DFT results

A Ti atom (bonded to 4 F, and to O of the surface) of intact adsorbed TiF4 on (101)-oriented α-cristobalite SiO2 with surface concentrations of 2.4 × 10¹⁴ OSi(CH3)3/cm² and 2.4 × 10¹⁴ OH/cm² (adsorbed at an areal density of 0.61/nm²) was studied in r2SCAN on r2SCAN+rVV10 geometries (remark: one of several forms of this termination), where its net Bader charge of the titanium atom in the ground state equals 2.41 e.
Ti_{i} diffusion in IrSi in Pnma (short axis b, intermediate axis a, long axis c) was studied in r2SCAN, where its Bader charge on Ti in the most stable configuration equals 1.61 e, its Ti magnetic moment in the lowest-energy configuration equals 0 μB, its ΔV_rel (ground state) equals 23.2 Å^3, its minimum Ti-Ir distance in the ground state equals 2.55 angstrom and its minimum Ti-Si distance in the ground state equals 2.62 angstrom.